Computed values

Calculations on orthorhombic intermetallic Ca2PdZn2 in #71 with DFT (PBEsol) yield an atomic volume of 21.3 A^3/atom.
Calculations on monoclinic indium bismuth sulfide InBiS2 in #12 with DFT (PBEsol) yield an atomic volume of 25.3 A^3/atom.
Calculations on orthorhombic TaWMo4CuIr in #25 with hybrid DFT (HSE06) yield an atomic volume of 15.2 A^3/atom.
With DFT (PBEsol), we obtain for orthorhombic Cd6MgZnS6Se2 in #42 ((010) in-plane biaxial strain of +1.2%) an atomic volume of 24.7 A^3/atom.
With DFT (PBEsol), we obtain for In3GaAs4 in Amm2 (+3% biaxial strain in the (001) plane) an atomic volume of 29.2 A^3/atom.
Calculations on tetragonal titanium chromium nitride Ti4CrN4 in #87 ((001) in-plane biaxial strain of +1.2%) with DFT (r2SCAN) yield an atomic volume of 10.4 A^3/atom.
With hybrid DFT (HSE06), we obtain for tetragonal cesium potassium sulfide CsK3S2 in #122 an atomic volume of 37.2 A^3/atom.
Calculations on monoclinic As3Se2S2 in #12 with DFT (r2SCAN) yield an atomic volume of 24.4 A^3/atom.
Calculations on Hf2Ni3Si4 in P-3m1 with N12 yield an atomic volume of 14.8 A^3/atom.
With r²SCAN+D3(BJ), we obtain for rhombohedral Sn6H12N3OP in #160 an atomic volume of 16.4 A^3/atom.
With DFT (PBEsol), we obtain for tetragonal Ca4Sb2S in #122 ((001) in-plane biaxial strain of +1%) an atomic volume of 27.8 A^3/atom.
With MS1, we obtain for V7Sn in I4/mmm an atomic volume of 14.2 A^3/atom.